1. Pd3Cd3Bi2 (Pm): PBE density of states at the Fermi level 0.474 states/eV per atom